Simulation summary

Compound, Space group, Case, Method, Remark, Result
CaCdV₂O₇, C2, -, r2SCAN+D3(BJ), doubtful, orientationally averaged effective hole mass (harmonic average) 3.408 m₀
CoNi₃, R-3m, "(10-10)-oriented surface, 5.6 Å thick", MEAM (force field), -, γ_surf 1.95 J/m2
WTaAs₃, C2/m, "(001)-oriented surface, 8.0 Å thick", PBEsol, -, work function φ 4.55 eV
GaAl₄N₅, I-4, "(100)-oriented surface, 7.0 Å thick", r2SCAN, -, calculated minimum direct band gap 0.904 eV